DFT results

crystal, space group, case, functional, result
stibnite Sb2S3, Pnma, "As substituting for S (3-fold site), 1 in 24", rVV10, substitution energy E_sub 1.7 eV
Mg2CuInSe4, Cm, "neutral Se vacancy (next to 1 In and 3 Mg), 32-atom cell", HSEsol, calculated energy gap between occupied and unoccupied states 0.806 eV
hexagonal Y10Sn3As3, "P-62m, #189", "neutral oxygen in an interstitial position, 32-atom cell", PBEsol, D(E) averaged from about 0.4 eV below to about 0.4 eV above EF 0.690 states/eV per atom
Ru2AuAl3, -, "(110) surface slab, about 11 Å thick (on the ordered crystal's own axes), with In for the outermost Al", HSE06, calculated band gap 0.0 eV